Calculated properties

When neutral V_Ni in rutile NiF2 (space group No. 136) (simulation box of 24 atoms) is calculated with LDA+U (remark: doubtful: the moment doesn't fit the electron count, so bands are partly filled on this k-mesh), the net spin magnetisation per cell is 3.232 Bohr magnetons and the largest local spin magnetic moment μ_spin is 1.934 Bohr magnetons.
When neutral H_i in Al3GaN4 (space group No. 215) (simulation box of 32 atoms) is calculated with LDA (remark: doubtful), the net spin magnetisation per cell is 0.173 Bohr magnetons and the largest local spin magnetic moment μ_spin is 0.011 Bohr magnetons.